Calculations on thermal ALD of Mo on Mo(110) from Mo(CH2CHCHCH2)3, then O3, then H2 (doses: 10 Pa for 2 s then 100 Pa for 10 s then 100 Pa for 10 s, with 5 s purges) with a mean-field microkinetic model on rev-vdW-DF2 (worse than guessing on published processes) (remark: this model missed its lab check; depends on steps whose barriers are unknown; the precursor already loosens a ligand as it lands; the model has no sink for the precursor's carbon, so any that stays limits growth; saturation is unsure, as dense layers rebuild the surface; self-limited growth) yield a net GPC (Mo, 400 °C) of 1.6 atoms/nm².